First-principles data

Task: estimate the r²SCAN+rVV10 result for monoclinic Mo4 Nb3(001) (C2/m) (film 21.3 angstroms in thickness).
Answer: DOS near E_F (about ±0.2 eV) 0.687 states/eV per atom

Task: estimate the HSE06@PBE result for triclinic Hf3 O8 Zr1 (P1).
Answer: calculated widest gap in the density of states around E_F 6.052 eV and calculated energy of the lowest unoccupied state relative to the highest occupied state 6.052 eV

Task: estimate the r²SCAN result for a (0001)-oriented film of Au1 Mg3 (≈8 Å thick, Mg → Al substitution at the outermost Mg sites).
Answer: calculated band gap 0.0 eV

Q: What does GGA-PBEsol give for the neutral Cr vacancy in orthorhombic C1 Cr1 S1 (Pmn21) (24-atom supercell)?
A: The DOS near E_F (about ±0.4 eV) is 0.559 states/eV per atom, the spin polarisation near the Fermi level is -0.04 %, the total spin moment per cell is 0.805 μ_B and the maximum site-projected spin moment is 0.366 μ_B.

Q: What does GGA-PBE give for monoclinic As1 Ga1 In4 P4 (Cm)?
A: The cell length a is 7.246 Å, the unit-cell edge length b is 4.183 Å and the unit-cell edge length c is 17.29 Å.

Q: What does r²SCAN give for the (001) surface of Ta2WSi6 (C222) (6.5 Å film)?
A: The work function is 4.0 eV.

Q: What does RPBE give for tetragonal Hf1 O4 Zr1 (I41/a)?
A: The ΔH_f is -3.3 eV per atom.

Q: What does PET-OMat-S (machine-learned potential) give for tetragonal F1 P1 Sr1 Zn1(100) (P4/nmm) (film 8.1 angstroms in thickness)?
A: The γ_surf is 0.7 J m-2.

Task: estimate the r²SCAN result for the (111) surface of Al (Fm-3m) (11.5 Å film).
Answer: γ_surf 0.9 J m-2
In the lab, Al (Fm-3m) shows a mean surface energy of 0.98 J/m² (crystal-vapor).

Q: What does BLYP give for the (110) surface of MgLiBi (F-43m) (6.9 Å film) (remark: doubtful: it includes the strain energy of another functional's geometry)?
A: The γ_surf is 0.3 J m-2.

Task: estimate the GGA-PBE result for trigonal Al1 As1 In2 P2(11-20) (P3m1) (film 4.2 angstroms in thickness).
Answer: calculated band gap 1.9 eV

Task: estimate the rev-vdW-DF2 result for the (001) surface of Sr2PdO3 (Immm) (12.7 Å film).
Answer: γ_surf 0.8 J m-2